RuPb<sub>2</sub> (space group I4/mcm) / DFT-r2SCAN / density of states N(E) averaged over approximately E<sub>F</sub> ± 0.4 eV: 0.821 states/eV per atom / Voigt–Reuss–Hill shear modulus: 44.55 GPa / Hill-averaged Young's modulus: 116.6 GPa / elastic stiffness c11: 171.8 GPa / elastic stiffness c12: 65.94 GPa / elastic stiffness c13: 72.04 GPa
WAl<sub>12</sub> (space group Im-3), Cd<sub>Al</sub>, 1-in-24 replacement / HSEsol+SOC / density of states N(E) averaged over approximately E<sub>F</sub> ± 0.4 eV: 0.300 states/eV per atom
SrMgPdZn (space group R3m) / r²SCAN+SOC / density of states N(E) averaged over approximately E<sub>F</sub> ± 0.4 eV: 0.474 states/eV per atom
Ta<sub>2</sub>V<sub>3</sub>Sn (space group P6<sub>3</sub>/mmc) / rev-vdW-DF2 / density of states N(E) averaged over approximately E<sub>F</sub> ± 0.4 eV: 1.130 states/eV per atom
H-phase Ti<sub>2</sub>AlN, Mg<sub>Al</sub>, 1-in-8 replacement / rMS-RPBEl / density of states N(E) averaged over approximately E<sub>F</sub> ± 0.4 eV: 0.435 states/eV per atom
La<sub>4</sub>SbTe<sub>7</sub> (space group P-4m2) / DFT-r2SCAN (remark: doubtful) / density of states N(E) averaged over approximately E<sub>F</sub> ± 0.4 eV: 0.179 states/eV per atom
SrRu<sub>4</sub>Sb<sub>12</sub> (space group Im-3), Bi<sub>Sb</sub>, 1-in-24 replacement / optB88-vdW / density of states N(E) averaged over approximately E<sub>F</sub> ± 0.4 eV: 0.658 states/eV per atom
Zr<sub>5</sub>Ga<sub>2</sub>C<sub>3</sub> (space group C2/m), Zn<sub>Ga</sub>, 1-in-6 replacement / r²SCAN+D3(BJ)-ATM / density of states N(E) averaged over approximately E<sub>F</sub> ± 0.4 eV: 0.334 states/eV per atom
Ba<sub>2</sub>AgIn<sub>3</sub>Sn<sub>4</sub> (space group P-4m2) / HSE12s / density of states N(E) averaged over approximately E<sub>F</sub> ± 0.4 eV: 0.308 states/eV per atom
Sr<sub>5</sub>Ga<sub>2</sub>Al<sub>3</sub>Sn (space group P-6m2), Ga<sub>Al</sub><sup>0</sup>, simulation box of 33 atoms / r²SCAN+SOC / density of states N(E) averaged over approximately E<sub>F</sub> ± 0.4 eV: 0.328 states/eV per atom
HfZr3Se6Te2 (space group P3m1) / r²SCAN+D3(BJ) / density of states N(E) averaged over approximately E<sub>F</sub> ± 0.4 eV: 0.164 states/eV per atom
Ag5Cu4 (space group P31m), neutral Cu-on-Ag antisite (next to 6 Ag and 6 Cu), 27-atom cell / DFT-r2SCAN (remark: doubtful) / density of states N(E) averaged over approximately E<sub>F</sub> ± 0.4 eV: 0.289 states/eV per atom